intermetallic Au₃In (space group #139) was studied in BLYP, where its computed electronic band gap equals 0.0 eV.

InAl₄N₂Sb₃ (space group #160) was studied in vdW-DF-cx, where its computed electronic band gap equals 0.0 eV.

C16H11N3 (space group P-1) was studied in PBE0, where its computed electronic band gap equals 3.3 eV.

Within DFT (LDA), intermetallic Rh₆IrPt (space group #123) is found to have a computed electronic band gap of 0.0 eV.

intermetallic HfNi₇ (space group #187) was studied in PBEsol+DMFT, where its computed electronic band gap equals 0.0 eV.

Within DFT-HSE06, InB₃AsPSb₂ (space group #24) is found to have a computed electronic band gap of 0.6 eV.

Within DFT-HSE06, Ga₅AlP₂Sb₄ (space group #5) (-2.4% biaxial strain in the (001) plane) is found to have a computed electronic band gap of 1.2 eV.

Within DFT-HSE06, the scandium gallium aluminum nitride Sc₃GaAl₂N₆ (space group #8) (+1.6% uniaxial strain along [001]) is found to have a computed electronic band gap of 3.5 eV.

Within PBEsol+SOC, La₂STeH₂ (space group #164) is found to have a computed electronic band gap of 1.5 eV.

Within DFT (LDA), H₅NCl₂ (space group #44) (+3.6% shear strain between [010] and [001]) is found to have a computed electronic band gap of 5.1 eV.

Within DFT-HSE06, the calcium lanthanum niobium oxide Ca₂LaNbO₆ (space group #12) is found to have a computed electronic band gap of 4.5 eV.

the strontium tin antimonide Sr₂SnSb₂ (space group #71) (on the lattice of Sr2SnBi2) was studied in DFT-PBEsol, where its computed electronic band gap equals 0.0 eV.

Within DFT-HSE06, the platinum nickel germanide PtNi₂Ge₄ (space group #166) (+1.2% biaxial strain in the (0001) plane) is found to have a computed electronic band gap of 0.0 eV.

the lithium titanium fluoride Li₂TiF₆ (space group #136) (+2.4% biaxial strain in the (100) plane, other dimensions held) was studied in DFT-HSE06, where its computed electronic band gap equals 6.7 eV.

Ga₂Al₄N₃P₃ (space group #8) was studied in TPSS, where its computed electronic band gap equals 0.3 eV.

C₁₂H₁₂N₂S₂ (space group #2) (at 3 GPa) was studied in HSE06+D3, where its computed electronic band gap equals 3.2 eV.

Within DFT-PBEsol, the cesium gold germanide Cs₃AuGe₄ (space group #59) is found to have a computed electronic band gap of 0.9 eV.

AlGaTeSSe (space group #7) was studied in DFT-HSE06, where its computed electronic band gap equals 2.8 eV.

the calcium uranium silicide CaUSi₄ (space group #119) was studied in DFT-r2SCAN, where its computed electronic band gap equals 0.0 eV.

NaZrPO₅ (space group #15) (+2.4% biaxial strain in the (001) plane) was studied in DFT-PBEsol, where its computed electronic band gap equals 4.1 eV.

Within DFT-HSE06, intermetallic IrRhNi₄Al₆ (space group #107) is found to have a computed electronic band gap of 0.0 eV.

intermetallic FeNi₂Ga (space group #123) (at 2.5 GPa) was studied in DFT-HSE06, where its computed electronic band gap equals 0.0 eV.

Sc₂SeTe₂ (space group #166) was studied in sX-LDA, where its computed electronic band gap equals 0.6 eV.

C₁₆H₆S₆ (space group #15) was studied in DD-r²SCANH, where its computed electronic band gap equals 2.7 eV.